Calculated properties

clean TiN(100) surface, reaction NiCp2 → Ni(C5H5)* + C5H5* (NiCp2 = bis(cyclopentadienyl)nickel) at a full inhibitor layer of aniline (bound by aniline → C6H6N* + ½ H2; 4.5 per nm²), 1.78 nm² supercell / r2SCAN+rVV10 (remark: not checked against measurements; from a constrained structure, not a true saddle) / ΔE‡ relative to the separated reactants 7.40 eV / increase in TS energy caused by the inhibitor, relative to the uninhibited surface, each at its best site 8.79 eV
amorphous HfO2 with 6.7 OH per nm², reaction O-H* + ZrCl4 → O-ZrCl3* + HCl at a full inhibitor layer of (dimethylamino)trimethylsilane (bound by SiMe3(NMe2) + H* → SiC3H9* + C2H7N; 2.5 per nm²), 1.19 nm² cell / ωB97M-V//r2SCAN+rVV10 (remark: not checked against measurements; one patch of a glass that a learned potential made) / ΔE‡ relative to the separated reactants -0.53 eV / activation barrier from the adsorbed state 1.02 eV / increase in TS energy caused by the inhibitor, relative to the uninhibited surface, each at its best site 1.13 eV / reaction energy with the products still adsorbed, referenced to the separated reactants -0.84 eV / E(separated products) − E(separated reactants) -0.60 eV
bare W(110) surface, reaction [C6H5N]H* + Ta(NtBu)(NMe2)3 → [C6H5N]Ta(NtBu)(NMe2)2* + HNMe2 (Ta(NtBu)(NMe2)3 = (tert-butylimido)tris(dimethylamido)tantalum) at a full inhibitor layer of aniline (bound by aniline → C6H6N* + ½ H2; 2.7 per nm²), less one molecule per cell,, 1.48 nm² supercell / rev-vdW-DF2//r2SCAN+rVV10 (remark: not checked against measurements; from a constrained structure, not a true saddle; its electronic state is in doubt) / ΔE‡ relative to the separated reactants -0.27 eV / activation barrier from the adsorbed state 0.74 eV
Si(100)-(2×1), with one NH2 and one H on each dimer, and every NH2 on the same side of the row, reaction Si-H* + Hf(MeCp)2Me(OMe) → Si-Hf(MeCp)2(OMe)* + CH4 (Hf(MeCp)2Me(OMe) = methoxo(methyl)bis(methylcyclopentadienyl)hafnium), 1.18 nm² cell / r2SCAN+rVV10 (remark: this method missed its lab check on barriers) / ΔE‡ relative to the separated reactants 0.76 eV
disordered RuO2 layer on Ru(0001), with 3.8 OH per nm² (a model of ruthenium's native oxide), reaction O-H* + CoCp2 → O-Co(C5H5)* + CpH (CoCp2 = bis(cyclopentadienyl)cobalt), 1.57 nm² cell / optB88-vdW//r2SCAN+rVV10 (remark: r2SCAN+rVV10 missed its lab check on barriers; its electronic state is in doubt; one patch of a glass that a learned potential made) / ΔE‡ relative to the separated reactants -0.34 eV
(101) face of α-cristobalite (SiO₂) bearing 4.9 single silanol groups per square nanometer, reaction O-H* + MoCl5 → O-MoCl4* + HCl at a full inhibitor layer of (dimethylamino)trimethylsilane (bound by SiMe3(NMe2) + H* → SiC3H9* + C2H7N; 2.5 per nm²), less one molecule per cell,, 1.63 nm² supercell / r2SCAN+rVV10 (remark: not checked against measurements; an unconfirmed saddle) / ΔE‡ relative to the separated reactants -0.24 eV / activation barrier from the adsorbed state 0.54 eV / increase in TS energy caused by the inhibitor, relative to the uninhibited surface, each at its best site 0.75 eV
bare Cu(111) surface, reaction Ru(PhEt)(Et-chd) → Ru(PhEt)* + Et-chd* (Ru(PhEt)(Et-chd) = (1-ethyl-1,4-cyclohexadiene)(ethylbenzene)ruthenium) at a full inhibitor layer of aniline (bound by aniline → C6H6N* + ½ H2; 5.4 per nm²), 1.48 nm² supercell / rev-vdW-DF2//r2SCAN+rVV10 (remark: not checked against measurements; a surface atom is drawn up, over an unknown barrier; from a constrained structure, not a true saddle) / ΔE‡ relative to the separated reactants 3.13 eV / activation barrier from the adsorbed state 3.76 eV / increase in TS energy caused by the inhibitor, relative to the uninhibited surface, each at its best site 2.92 eV
bare Ru(101̄0) surface, reaction Ru(EtCp)2 → Ru(EtCp)* + EtCp* (Ru(EtCp)2 = bis(ethylcyclopentadienyl)ruthenium) at a full inhibitor layer of aniline (bound by aniline → C6H6N* + ½ H2; 3.3 per nm²), 0.92 nm² supercell / r2SCAN+rVV10 (remark: not checked against measurements; from a constrained structure, not a true saddle; r2SCAN+rVV10's magnetism here may be an artefact; the inhibitors move aside, over an unknown barrier) / ΔE‡ relative to the separated reactants 4.80 eV / increase in TS energy caused by the inhibitor, relative to the uninhibited surface, each at its best site 7.88 eV
bare NiSi(010) surface, indexed in Pnma with b as the shortest axis, reaction [C4H9S]* + Hf(NMe2)4 → NMe2* + [C4H9S]Hf(NMe2)3 (Hf(NMe2)4 = tetrakis(dimethylamido)hafnium) at a full inhibitor layer of butanethiol (bound by BuSH → C4H9S* + H*; 4.4 per nm²), 1.13 nm² supercell / rev-vdW-DF2//r2SCAN+rVV10 (remark: not checked against measurements; from a constrained structure, not a true saddle; the slab has a lower form) / ΔE‡ relative to the separated reactants 3.80 eV
a-MoO₃ with 4.1 OH/nm² (Mo native oxide model), reaction O-H* + Ru(EtCp)2 → O-Ru(EtCp)* + EtCpH (Ru(EtCp)2 = bis(ethylcyclopentadienyl)ruthenium) at a full inhibitor layer of ethanol (bound by EtOH + OH* → C2H5O* + H2O; 3.4 per nm²), less one molecule per cell,, 1.46 nm² supercell / rev-vdW-DF2//r2SCAN+rVV10 (remark: not checked against measurements; from a constrained structure, not a true saddle; one patch of a glass that a learned potential made) / ΔE‡ relative to the separated reactants 0.73 eV / increase in TS energy caused by the inhibitor, relative to the uninhibited surface, each at its best site 0.71 eV
non-crystalline Al₂O₃ with 7.2 surface OH groups per square nanometer, reaction [C2H5S2]* + MoCl5 → Cl* + [C2H5S2]MoCl4 at a full inhibitor layer of 1,2-ethanedithiol (bound by ethanedithiol + OH* → C2H5S2* + H2O; 2.7 per nm²), 1.11 nm² supercell / r2SCAN+rVV10 (remark: not checked against measurements; an unconfirmed saddle; one patch of a glass that a learned potential made; the slab has a lower form) / ΔE‡ relative to the separated reactants -1.10 eV / activation barrier from the adsorbed state 0.24 eV
H/Si₀.₅Ge₀.₅(100)-(2×1) (two H per dimer, one on each atom), reaction Si-H* + MoOCl4 → Si-Cl* + MoHOCl3, 1.22 nm² supercell / rev-vdW-DF2//r2SCAN+rVV10 (remark: r2SCAN+rVV10 missed its lab check on barriers; a higher saddle may lie on the way; a lower path may exist; one random arrangement of the alloy) / ΔE‡ relative to the separated reactants 0.02 eV
bare Mo(110) surface, reaction MoCl5 → MoCl4* + Cl* at a full inhibitor layer of FC6H4NH2 (bound by FC6H4NH2 → C6H5NF* + ½ H2; 2.6 per nm²), less one molecule per cell,, 1.54 nm² supercell / rev-vdW-DF2//r2SCAN+rVV10 (remark: not checked against measurements; its electronic state is in doubt) / ΔE‡ relative to the separated reactants -4.42 eV / activation barrier from the adsorbed state 0.34 eV
bare Pt(111) surface, reaction MoO2(acac)2 → MoO2(acac)* + acac* (MoO2(acac)2 = bis(acetylacetonato)dioxomolybdenum), 1.67 nm² supercell / optB88-vdW//r2SCAN+rVV10 (remark: r2SCAN+rVV10 missed its lab check on barriers; a lower path may exist; a structure isn't fully relaxed; its electronic state is in doubt; the saddle covers only part of the step) / ΔE‡ relative to the separated reactants -0.32 eV
amorphous Si3N4 with 4.3 NH2 and 4.3 NH per nm², carrying the product of CoCp(CO)2 → Co(C5H5)(CO)* + CO, reaction Co(C5H5)(CO)* + H2 → CoH(CO)* + CpH, 1.16 nm² cell / optB88-vdW//r2SCAN+rVV10 (remark: not checked against measurements; a spin crossing wasn't calculated; its edge-sharing tetrahedra may be unusually reactive; one patch of a glass that a learned potential made; the precursor's own reaction is doubtful; the reference surface relaxed to a lower form; the slab has a lower form) / ΔE‡ relative to the separated reactants 1.58 eV
OH-covered wurtzite CoO(0001) (5.7 bridging OH/nm²) as a model for the native oxide on Co, reaction O-H* + MoO2Cl2 → O-MoO2Cl* + HCl at a full inhibitor layer of 3-hexyne (bound by hexyne + H* → C6H11*; 2.8 per nm²), less one molecule per cell,, 1.40 nm² supercell / r2SCAN+rVV10 (remark: not checked against measurements) / ΔE‡ relative to the separated reactants -1.48 eV / activation barrier from the adsorbed state 0.73 eV / increase in TS energy caused by the inhibitor, relative to the uninhibited surface, each at its best site 0.16 eV